Simulation summary

BaTeO3 (P21/m), (001) facet by DD-RSH-CAM, with the vacuum from r2SCAN+rVV10 -> ionisation energy of the most stable surface (DD-RSH-CAM) 6.29 eV, EA (DD-RSH-CAM) 1.58 eV